Nb2Be17 (R-3m): theory against experiment

Band gap
- calculated, r2SCAN: 0.00 eV
- calculated, PBEsol: 0.00 eV
- calculated, r2SCAN-L: 0.00 eV
- measured: 0 eV (rhombohedral, a metal, no gap)

Young's modulus
- calculated, PBEsol: 344 GPa
- calculated, r2SCAN: 354 GPa
- measured: 320 GPa (hR19)
- measured: 296 GPa (polycrystal, 298 K, dynamic)

Poisson's ratio
- calculated, r2SCAN: 0.09
- measured: 0.121 (hR19)

Density
- calculated, PBEsol: 3.39 g/cm³
- calculated, r2SCAN-L: 3.37 g/cm³
- calculated, r2SCAN: 3.35 g/cm³
- measured: 3.23 g/cm³ (hR19)
- measured: 3.28 g/cm³ (powder, pycnometry)
- measured: 3.2 g/cm³

Bulk modulus
- calculated, r2SCAN: 144 GPa
- calculated, PBEsol: 144 GPa
- measured: 141 GPa (hR19)

Shear modulus
- calculated, r2SCAN: 162 GPa
- calculated, PBEsol: 156 GPa
- measured: 143 GPa (hR19)